Simulation summary

Within transition-state theory on rev-vdW-DF2//r2SCAN+rVV10 (no better than guessing on published processes), the initial uptake of WCl5 after the inhibitor acetic acid (100 Pa; a full layer wherever it stays) on bare W(110) versus amorphous Si3N4 with 4.3 NH2 and 4.3 NH per nm² (precursor at 10 Pa) (remark: this method missed its lab check on sticking probabilities; first steps on ideal surfaces, not a film's selectivity; one patch of a glass that a learned potential made; the limits are for a further step that takes 1 s or no time; the slab has a lower form; this approach missed its lab check on selectivity; uptake on Si3N4 may be too low; uptake on W(110) may be too low) is found to have a lower limit of log10 of the uptake rate on W(110) over that on Si3N4 (250 °C) of -28.0, a lower limit of log10 of the uptake rate on W(110) over that on Si3N4 (400 °C) of -21.8, a upper limit of log10 of the uptake rate on W(110) over that on Si3N4 (250 °C) of -21.9 and a upper limit of log10 of the uptake rate on W(110) over that on Si3N4 (400 °C) of -16.7.